Task: estimate the MS2 result for neutral Li at an interstitial site in tetragonal Ge2O8TaY (I-4) (24 atoms per supercell).
Answer: theoretical largest energy gap near the Fermi level 3.455 eV and theoretical HOMO-LUMO gap 0.000 eV

Task: estimate the PBEsol result for monoclinic SbSeTe (C2/m).
Answer: lowest zone-center optical phonon frequency (negative if imaginary) 42.64 cm-1

Task: estimate the r2SCAN result for BaPt2 (Fd-3m).
Answer: DOS near EF (about ±0.4 eV) 0.437 states/eV per atom

Q: What does PBEsol give for monoclinic GeO8SiSn2 (C2)?
A: The average bond length from Sn to its 4 closest atoms is 1.956 Å.

Q: What does r2SCAN give for Ir-site Pt in tetragonal Ir2MgMo (P4/mmm) (1 out of 16)?
A: The unit-cell edge length a is 2.857 Å, the cell length c is 7.312 Å, the ⟨dNN⟩ (dopant site, 12-fold coordination) is 2.783 Å and the volume change per atom is 0.207 %.

Q: What does r2SCAN give for CaPdBN (P4/nmm)?
A: The E_f is -1.04 eV per atom.

Task: estimate the PBEsol result for orthorhombic BiLuO3 (100) (Pnma) (film thickness 12.2 Å).
Answer: valence band maximum below the vacuum level 5.55 eV

Task: estimate the PBEsol result for tetragonal NdRhSi3 (100) (I4mm) (film thickness 4.2 Å).
Answer: surface energy γ 1.49 J/m²

Task: estimate the HSE06 result for Si-site Sb (site 5 of 5) in trigonal C8Nb3Si5 (P3m1) (x_Sb = 6.67%).
Answer: DOS near EF (about ±0.4 eV) 0.263 states/eV per atom

Task: estimate the HISS result for monoclinic CdGe2O6Sn (001) (C2/c) (film thickness 7.9 Å).
Answer: conduction band minimum below the vacuum level 3.26 eV

Q: What does r2SCAN give for Hg substituting for Zn in Ca5Zn2Al (Fmmm) (1 in 8)?
A: The unit-cell edge length a is 11.14 Å, the lattice constant b is 11.15 Å, the cell length c is 15.45 Å, the average distance from the dopant atom to the nearest neighboring atom is 2.630 Å and the volume change per atom is 0.506 %.

Q: What does LDA give for monoclinic Ag2BaSb2Se6Sr (Pm)?
A: The theoretical band gap is 0.69 eV.

Q: What does HSE06 give for Zn-site Te in wurtzite zinc oxide (P63mc) (x_Te = 12.5%)?
A: The theoretical HOMO-LUMO gap is 1.704 eV.

Q: What does HSE06 give for Ir substituting for Pt in BaPt2Zn4 (P42/mnm) (1 in 8)?
A: The substitution energy is 1.27 eV.

Q: What does HSE06 give for orthorhombic AgCu5 (010) (Amm2) (film thickness 3.9 Å)?
A: The DOS near EF (about ±0.2 eV) is 0.226 states/eV per atom.

Q: What does HSE06 give for Se-site As (5-fold site) in tetragonal Ba2Se3 (I41md) (1 out of 18)?
A: The substitution energy is 1.60 eV.

Q: What does HSEsol give for Nb-site Au (site 2 of 2) in orthorhombic IrNb (Pmma) (1 out of 12)?
A: The DOS near EF (about ±0.4 eV) is 0.551 states/eV per atom.

Q: What does BLYP give for triclinic Ni2SeTe2 (001) (P-1) (film thickness 9.9 Å) (remark: doubtful: it includes the strain energy of another functional's geometry)?
A: The surface energy γ is 0.04 J/m².

Q: What does r2SCAN give for monoclinic C3SbTi4 (C2/m)?
A: The unit-cell edge length a is 5.457 Å, the lattice constant b is 3.156 Å, the cell length c is 11.87 Å, the crystallographic density Dx is 5.744 g/cc, the average distance from each atom to its closest neighbor is 2.221 Å and the average bond length from Sb to its 6 closest atoms is 2.956 Å.

Task: estimate the rev-vdW-DF2 result for Hf substituting for W (site 2 of 7) in Ta4NbW11 (P-4m2) (9.09% Hf).
Answer: DOS near EF (about ±0.4 eV) 0.637 states/eV per atom

Q: What does r2SCAN give for the (11-20) surface of HfCuZn (P-6m2) (8.6 Å film)?
A: The electron work function is 4.50 eV.

Task: estimate the r2SCAN result for the (100) surface of Ti2Pd2Ag (P4/mbm) (7.4 Å film).
Answer: theoretical band gap 0.00 eV

Q: What does r2SCAN give for Ga-site In (site 4 of 4) in monoclinic Al3Ga4N7 (Cm) (1 out of 8)?
A: The substitution energy is 1.58 eV.

Q: What does PBEsol give for trigonal Ir3Mg2Sb (P-3m1)?
A: The volume per atom is 15.3 Å³ per atom.

Q: What does DSH give for Te-site Bi (site 1 of 2) in trigonal CdS4Te2Zn5 (P3m1) (1 out of 8) (remark: doubtful: a missing or small moment may come from starting with too little spin, or none)?
A: The theoretical HOMO-LUMO gap is 0.000 eV, the total spin moment per cell is 0.000 Bohr magnetons and the highest spin magnetic moment among all atomic sites is 0.000 Bohr magnetons.

Task: estimate the rev-vdW-DF2 result for In substituting for Mg in MgLa2Ir3Ge4 (P-4m2) (1 in 4) (remark: doubtful: it includes the strain energy of another functional's geometry).
Answer: substitution energy 0.40 eV

Q: What does PBEsol give for hexagonal AuGeHf4N2 (11-20) (P-6m2) (film thickness 4.8 Å)?
A: The electron work function is 3.52 eV.

Task: estimate the vdW-DF2 result for Ti6CuTe2 (P-62m).
Answer: DOS near EF (about ±0.4 eV) 0.921 states/eV per atom

Q: What does r2SCAN give for rhombohedral platinum diselenide (PtSe2) (R-3m) (remark: doubtful: it includes the strain energy of another functional's geometry)?
A: The E_f is -0.45 eV per atom.

Task: estimate the PBEsol result for a neutral Mg-on-Sc antisite defect in tetragonal Al9MgSc2 (P4/mmm) (48 atoms per supercell).
Answer: DOS near EF (about ±0.4 eV) 0.377 states/eV per atom

Task: estimate the r²SCAN+D3(BJ) result for Bi substituting for Sn in HfSnS2Se2 (P-3m1) (1 in 4).
Answer: substitution energy 1.34 eV

Task: estimate the r²SCAN+rVV10 result for a neutral Ni-on-Zn antisite defect (site 3 of 3) in orthorhombic AuNi4Zn3 (Pmma) (32-atom simulation cell, with respect to the elemental phases).
Answer: formation energy E_f 0.78 eV